Ca$_{6}$In$_{2}$O (Fm$\bar{3}$m) was studied in r2SCAN, where its bulk elastic modulus equals 37 GPa.
double perovskite Ca$_{3}$WO$_{6}$ (001) with a cubic ZnSe (110) overlayer, fit 4 was studied in r2SCAN+rVV10, where its work of separation per unit area equals 1.05 J/m2, its closest atomic contact across the interface equals 1.92 Å and its interface dipole equals 1.78 eV.